First-principles data

We ran r²SCAN on Nb on Ni's site in amorphous Ni50Ta50 (mean over sites) (remark: not checked against measurements; a learned potential made the glass; only 2 sites gave a value) and found that its ΔE_sub, reference: bulk Nb, bulk Ni is 1.13 eV.